SiO2/Si0.75Ge0.25(110) interface with the Si0.75Ge0.25 strained to Si, Si dangling bond (backed by three Si, a centre of the Pb family) near the interface, 0.9 Å into the Si0.75Ge0.25 from interface 1, total charge 0, reaction: Si-H + H′2 → Si-H′ + HH′ by r2SCAN meta-GGA (remark: one path at one site in one model; the same calculation in HSE06 missed its lab check) => ETS − EIS 2.61 eV, ETS − EFS 2.59 eV, energy change of the reaction (products minus reactants) 0.02 eV
HfZrO4 (Pc), Zr-site Y next to O-site N (Y_Zr–N_O), ferroelectric orthorhombic phase with alternating (001) planes of Hf and Zr, q = 0, at the O site neighboring 2 Hf at 2.04–2.13 Å and 1 Zr at 2.17 Å by r2SCAN meta-GGA => 2-atom average of the O net atomic charge (Bader) at 2.3 Å from the defect center -1.33 e, atoms-in-molecules (AIM) charge of one oxygen atom 2.4 Å from the defect's center -0.94 e, atoms-in-molecules (AIM) charge of one oxygen atom 2.5 Å from the defect's center -1.33 e, atoms-in-molecules (AIM) charge of one oxygen atom 2.6 Å from the defect's center -1.35 e, atoms-in-molecules (AIM) charge of one hafnium atom 2.6 Å from the defect's center 2.58 e, atoms-in-molecules (AIM) charge of one oxygen atom 2.7 Å from the defect's center -1.34 e
a bilayer of GaSe-type Ga2SSe (Se-Ga-Ga-S from the bottom) on HfS2 in AbC CbbC stacking, sites lettered from the bottom, anions in capitals, strained to a common lattice by rev-vdW-DF2 (remark: not checked against measurements; sensitive to the choice of valence shells) => energy relative to AbC AccA stacking 65.59 meV per unit cell, interlayer separation measured between the facing planes of atoms 3.639 Å
α-cristobalite SiO2(101) with 4.9 Q³ silanols/nm², C atom (in a molecule with no bond to the surface; bonded to 3 H and N; one of 6 alike) of intact adsorbed ZrCp(NMe2)3, coverage 0.61 × 10¹⁴ cm⁻² by r2SCAN+rVV10 (remark: at best metastable, as a reacted form is lower) => interatomic distance between bonded C and H atoms 1.10 Å, interatomic distance between bonded C and N atoms 1.45 Å, height above the topmost non-hydrogen atom of the adsorbate-free surface 1.2 Å
amorphous In-Ga-O with In:Ga = 2:1, O atom (neighbours In at 2.12 Å (which has 5 O), In at 2.13 Å (5 O), Ga at 2.20 Å (5 O), In at 2.38 Å (6 O); 2.22 Å from the defect) at an O vacancy (charge +2; the missing O was bonded to 4 In; nearest metals In at 2.2 Å, In at 2.3 Å, In at 2.3 Å, In at 2.5 Å and In at 3.6 Å), spectrum broadened by 1 eV, photon energies calibrated using the experimental ZnO peak by r2SCAN with a full core hole (remark: not checked against measurements; a learned potential made the glass) => maximum cross-section σ_max of the 1st of 4 O K-edge absorption peaks 0.90 Mb, oxygen K-edge photoabsorption cross section at peak 2 of 4 0.90 Mb, O K-edge XANES peak cross-section (peak 3 of 4) 0.80 Mb, absolute height of the 4th of 4 oxygen K-edge XAS peaks 0.36 Mb
O-site F dopant in amorphous InGaZnO (In/Ga/Zn = 1/2/1), average over sites by r2SCAN + transition-state theory (remark: a learned potential made the glass; not checked against measurements; a lower hop is often missed; one hop doesn't show how mobile it is) => log10 of the lowest-barrier F jump rate, s⁻¹, charge state +1, T = 100 °C -10.1, log10 of the lowest-barrier F jump rate, s⁻¹, charge state +1, T = 250 °C -3.4, log10 of the lowest-barrier F jump rate, s⁻¹, charge state +1, T = 400 °C 0.3
bare (110)-oriented tungsten surface, surface W atom (bonded to 10 W, and to P of the adsorbate; level with the adsorbate-free surface's top heavy atom) beside reacted BuPO3H2 (split into C4H10O2P (on W) and OH (on W)), coverage 0.67 × 10¹⁴ cm⁻² by RPBE ΔSCF on r2SCAN+rVV10 geometries (remark: its lab check passed, but had no case like this; other products may be lower) => W 4f7/2 core-level binding energy relative to EF (calibrated against one experimental peak) 30.91 eV, W 4f7/2 binding energy shift relative to the substrate peak -0.48 eV
perovskite SrZrO3 with 1 Bi_Sr and 1 Li_Sr substitutions in 8 formula units, most stable configuration found, stress-free, Pm symmetry by r2SCAN+rVV10 (remark: not checked against measurements; another form of the cell is lower in this method) => mean bond distance around Zr 2.099 Å, min. Zr bond length 2.029 Å, ECN of Zr 6, largest zirconium shift from the ideal position 0.10 Å, largest oxygen shift from the ideal position 0.65 Å
amorphous In-Ga-O with In:Ga = 3:1, O atom (bonded to 2 In and 1 Ga at 1.90 to 2.18 Å) (the lower in coupling of 2 such), quenched structure 8, no defects by r2SCAN meta-GGA (remark: such values missed their lab check; a learned potential made the glass; the sign means little, as η is near 1) => ¹⁷O quadrupole coupling constant (C_Q) -3.09 MHz, ηQ 0.99
HfO2 on InGaZnO4 (both amorphous), Ga vacancy with added 2 H (charge +2; spin moment 1 μB; 2.3 Å into the amorphous InGaZnO4 from the interface; nearest its centre are O at 1.7 Å, O at 2.0 Å and H at 2.3 Å) in a stack by PBEsol on HSE06 geometries (remark: atoms' shifts narrowly missed their lab check; one small model of the interface; includes a wider rearrangement of the stack; atoms move off their sites) => defect-induced O 1s core-level binding energy shift (initial-state approximation, single atom at 2.9 Å from the defect centre, 2nd highest in value of 3 groups there) 0.61 eV, initial-state O 1s BE shift due to the defect for the atom with the highest of 3 distinct values 2.9 Å from its center 0.80 eV, defect-induced Zn 2p BE shift in the initial-state approximation (one atom, 2.9 Å from the defect center) 0.18 eV, defect-induced Zn 2p BE shift in the initial-state approximation (one atom, 3.0 Å from the defect center) 0.67 eV, defect-induced Ga 2p BE shift in the initial-state approximation (one atom, 3.3 Å from the defect center) 0.27 eV, defect-induced O 1s BE shift in the initial-state approximation (one atom, 3.9 Å from the defect center) 0.94 eV
a free-standing (101) film of 6 cation layers cut from anatase (I41/amd) TiO2, 2×1 cell, bare, doped with 1 Al for Ti and 1 interstitial H per 39 Å² cell, dopants in the second cation layer by r2SCAN+rVV10 (remark: not checked against measurements) => ⟨ECoN⟩ of Al 5.9, mean Al bond distance 1.913 Å, average Bader charge on the aluminum atoms 2.53 e, shortest interatomic distance between Al and H 2.41 Å, average change in the vectors between bonded atoms far from any dopant 0.02 Å
cleavage of the Si–H bond in the SiH(SiH3)2–H cluster model of silicon by F⁻ in aqueous solution, extra explicit waters: 6, etchant: 1 M, mechanism: associative by LC-ωPBE-D3(BJ)/SMD//B3LYP-D4 (remark: this method missed its lab check) => G(reactant complex) − G(separated reactants) at 25 °C 19.7 kJ/mol, ΔG_TS1 relative to the sum of the isolated reactants (Si–F bond making, T = 25 °C) 61.1 kJ/mol, relative Gibbs energy of the intermediate adduct (25 °C, separated reactants taken as zero) 57.8 kJ/mol, Gibbs free energy of TS2 (Si–H bond cleavage with H transfer) relative to the separated reactants at 25 °C 110.4 kJ/mol, relative Gibbs energy of the post-reaction complex (25 °C, separated reactants as zero) -10.0 kJ/mol
amorphous Si3N4 functionalized with NH2 (4.3/nm²) and NH (4.3/nm²), etch step (*N)2(*NH)Si(NH2) + HF(g) → (*N)(*NH)SiF(NH2) + *NH (HF breaking the Si-N back bond (to *N), with a neighbouring group of the surface as the proton's relay), at the silicon atom originally bound to nitrogen at 1.71, 1.71, 1.81 and 1.85 Å, with the 1.85 Å bond being cleaved, 1.16 nm² slab model by r2SCAN+rVV10 (remark: not checked against measurements; its edge-sharing tetrahedra may be unusually reactive; one patch of a glass that a learned potential made; one site of one small amorphous model; the surface is metastable, as it has a lower form) => ΔE (separated reactants → product) -2.26 eV
GaN(0001), with three Cl for every four top Ga atoms, reaction Ga(SCH3)* + Cl* + CH3SH(g) → Ga(SCH3)2* + HCl(g) at a top Ga atom (originally bonded to 3 N and 2 Cl), 1.05 nm² cell by ωB97M-V//r2SCAN+rVV10 (remark: not checked against measurements; a state may be metastable; the polar slab has an unscreened field) => reaction energy for uptake of the ligand 0.17 eV
O interstitial near the Al2O3/Al0.25Ga0.75N(0001) interface, 5.4 Å into the Al0.25Ga0.75N from interface 2, the N face, (000-1), of Al0.25Ga0.75N against Al2O3, bonded to 2 Al + 2 Ga at charge +2, bonded to 2 Al + 1 N at charge 0 by HSE06 hybrid DFT (remark: one site in one model; a metastable level; includes a wider rearrangement of the stack; the defect moves or rebonds away from this site; this method missed its lab check) => defect transition level (+2/+1) above EV of Al0.25Ga0.75N 1.48 eV, energy from the +2/+1 defect transition level up to the Al0.25Ga0.75N CBM 2.24 eV, thermodynamic charge-state transition energy (+2/+1) measured from the valence band top of amorphous Al2O3 2.53 eV, trap level (+2/+1) below EC of a-Al2O3 2.91 eV, defect transition level (+1/0) above EV of Al0.25Ga0.75N 1.28 eV, energy from the +1/0 defect transition level up to the Al0.25Ga0.75N CBM 2.44 eV
amorphous In2O3, O atom (neighbours In at 2.04 Å (which has 4 O), In at 2.07 Å (5 O), In at 2.13 Å (5 O); 2.83 Å from the defect) at an O vacancy (charge +2; the missing O was bonded to 3 In; nearest metals In at 2.3 Å, In at 2.4 Å, In at 3.3 Å, In at 3.4 Å and In at 4.0 Å) by r2SCAN with a full core hole (remark: such values missed their lab check; a learned potential made the glass; includes a lasting rearrangement of the glass) => shift in the O K-edge absorption threshold with respect to the same atom without the defect 0.24 eV, O K-edge NEXAFS centroid shift referenced to the same atom without the defect -0.23 eV